Calculated properties

| formula | symmetry | theory | formation energy per atom [eV atom⁻¹] | expt. |
|---|---|---|---|---|
| lanthanum lead nitride La5Pb3N | #140 | PBE | -0.83 | - |
| bismuth indium telluride BiInTe3 | #156 | r2SCAN+rVV10 | -0.31 | - |
| cesium strontium manganese selenide Cs4SrMnSe4 | #23 | PBE | -1.17 | - |
| nickel cadmium boride Ni3CdB | #221 | r2SCAN | -0.10 | - |
| Se | #15 | PBE | 0.12 | Se (amorphous, vitreous): formation enthalpy = 5 kJ/mol, or 0.0518 eV/atom (298 K) |
| Lu3InSe6 | C2/m | r2SCAN+rVV10 | -1.69 | - |
| PtIF | #7 | r2SCAN+rVV10 | -0.61 | - |
| Cd2ClF3 | #63 | HSE06 | -2.02 | - |
| cobalt hydride Co9H | #12 | r2SCAN | 0.04 | - |
| LuY3H4 | Fm-3m | r2SCAN | -0.57 | - |
| rubidium tantalum fluoride RbTaF6 | #63 | PBE | -3.27 | - |
| strontium cobalt manganese oxide Sr2CoMnO6 | #139 | r2SCAN | -2.25 | - |
| lithium gold oxide LiAuO2 | #53 | PBE | -0.92 | - |
| BaTi(BO3)2 | P63/m | r2SCAN+rVV10 | -3.09 | - |
| CsNO2 | #152 | r2SCAN+rVV10 | -1.03 | CsNO2 (cubic, Pm-3m): formation enthalpy = -369.4 kJ/mol (298 K) |
| KSnF5 | P4/mmm | r2SCAN | -2.86 | - |
| Au3NbTe4 | P-3m1 | r2SCAN+rVV10 | -0.10 | - |
| CeRh2B2C | #139 | PBE | -0.62 | - |
| lithium manganese fluoride Li2MnF6 | #98 | r2SCAN | -2.83 | - |
| lithium copper fluoride LiCuF4 | #109 | r2SCAN | -2.19 | - |
| GdScSb | P4/nmm | r2SCAN | -0.99 | - |
| TlSe-type InGaTe2 | I4/mcm | r2SCAN | -0.36 | - |
| Th-Fe compound ThFe12 | #65 | r2SCAN | 0.20 | - |
| sodium iron nitride Na3Fe2N4 | #2 | r2SCAN | -0.17 | - |